rev-vdW-DF2 run on reaction Al(hfac)(CH3)2* → Al(hfac)(CH3)* + CH3* on Cu(111), hfac: hexafluoroacetylacetonate (remark: this method puts whole depositions too far uphill) finished: ΔE of reaction with adsorbates at infinite separation = -0.15 eV
r²SCAN run on monoclinic ZrO2 (space group P2_1/c, monoclinic), C_O–C_O center, charge state +2, 3-fold coordinated O site, C1 symmetry (remark: the structure may be metastable in r2SCAN) finished: carbon–carbon bond distance in the defect centre = 1.248 angstrom, net spin magnetic moment = 0 Bohr magnetons